r²SCAN+D4 with independent particles and r²SCAN+D4's gap gives WSeBr4 in I4 a high-frequency dielectric constant ε_∞ in the independent-particle approximation of 6.38 and a spread in the absorption edge across light polarizations of 0.03 eV. GGA-PBEsol gives In2Pd3Zn in P-3m1 a ΔH_f of -0.53 eV/atom. a calculation of effective masses (r²SCAN on HSE06's structure, without spin-orbit coupling) gives Cu3TaTe4 in P-43m a smallest principal value of the conduction-band effective mass tensor of 1.06 m_0, a m*_e along the heaviest axis of 1.06 m_0, a DOS effective mass of electrons m_de of 2.41 m_0, a splitting between the lowest and next conduction bands at the conduction band minimum of 0.53 eV, a minimum CB to CB+1 separation ΔE_min around the CBM of 0.38 eV and a ⟨m_h*⟩ of 0.62 m_0. r²SCAN predicts that AuLiMg2 in P63/mmc has a solar absorptance of a flat surface of 30 %, a LSPR quality factor −ε′/ε″ (λ = 633 nm) of 0.44, a reflectance (633 nm) of 59 %, a visible light transmittance of a film 10 nm thick of 29 %, a 633 nm reflectivity contrast between light polarizations of 13 points and a principal plasma energy ratio ħω_p,mid/ħω_p,max of 0.88. r²SCAN+rVV10, averaged at 300 K predicts that vacancy-ordered double perovskite Cl6K2Pd has a ⟨m_h*⟩ of 1.73 m_0. HSE predicts that F2HgK2 in I4/mmm has a calculated E_gap of 1.27 eV. HSE06+D3 predicts that BiInSe2Te in P3m1 has a ΔH_f of -0.46 eV/atom. r²SCAN+rVV10 predicts that CaRuSn in P4/nmm has a magnetization M of 0.00 μ_B/atom. PBEsol, quasi-harmonic to first order gives Zr3C2 in R-3c a mean linear thermal expansivity at 300 K calculated with the PBEsol functional of 5.7 ×10⁻⁶ K⁻¹, an average linear thermal expansion coefficient from 300 to 1000 K calculated with PBEsol of 6.8 ×10⁻⁶ K⁻¹, an average Grüneisen parameter at 300 K (PBEsol) of 1.38 and an α_V B_T (300 K, PBEsol) of 3.12 MPa/K. G₀W₀@r²SCAN (with r²SCAN's spin-orbit coupling added) gives BeCsH3 in Immm a calculated lowest direct G₀W₀ quasiparticle gap including SOC of 7.41 eV and a calculated direct QP gap minus fundamental QP gap (G_0W_0, SOC included) of 0.11 eV. HSE gives AlSbSeZn in R3m a calculated E_gap of 0.96 eV. In the lab, AsGa (F-43m) shows a band gap of 1.35 eV (direct) and a density of 5.3169 g/cm³ (single crystal, 298 K). HSE06+D3 predicts that WZ AsGa has a calculated minimum direct band gap of 1.53 eV, a ρ_calc of 5.45 g/cm^3 and a signed distance to the hull of all other phases (positive above) of 13 meV per atom.